{"compound": "KCmCl4", "space_group": "P-1", "method": "r2SCAN+rVV10", "hole effective mass at 18° from [1−10] [m_0]": 4.0, "hole effective mass at 21° from [110] [m_0]": 8.7, "mh* (∥ c) [m_0]": 22}